- sinoite (disilicon dinitride oxide), substitutional Pd impurity at the Si site: DD-RSH-CAM emission width at 300 K (hole capture at charge -2) 0.72 eV